Computed values

Crystal	Case	Theory	Remark	Log10 of the reaction probability per collision from the gas (300 °C, if the layer doesn't block it)
reaction (CH3)2NNH2* → N(CH3)2* + NH2* on Rh(111) precovered with 2.5 Me-amd per nm²	1.57 nm² cell, Me-amd: N,N'-dimethylacetamidinate	harmonic transition-state theory on optB88-vdW//rev-vdW-DF2	the same calculation in rev-vdW-DF2 missed its lab check on clean surfaces' barriers; any barrier to entering the layer is left out; may be too fast, as any rise to the separated fragments isn't counted	0.0
the reaction HCOOH* → HCOO* + H* on Ru(0001) precovered with 0.6 cymene per nm²	1.59 nm² cell, cymene: p-cymene	harmonic transition-state theory on RPBE//rev-vdW-DF2	any barrier to entering the layer is left out	-4.5
MoCl₅* → MoCl₄* + Cl* on Mo(321) with 7.2 × 10¹⁴ Cl atoms/cm² present beforehand	slab cell with a surface area of 1.11 nm²	harmonic transition-state theory on rev-vdW-DF2	this method missed its lab check on clean surfaces' barriers; the barrier may be too high, as the path starts above the reactants' lowest state; the layer rearranges into a higher form than its reference, and a lower one may exist; any barrier to entering the layer is left out; no saddle was found on the path	0.0